the study of a defect (r2SCAN, against HSE06's band edges) gives interstitial H in CdBe3Te4 (space group I-42m) a defect formation energy (DFE) with EF at the center of the band gap, under defect-favoring growth conditions of 1.46 eV.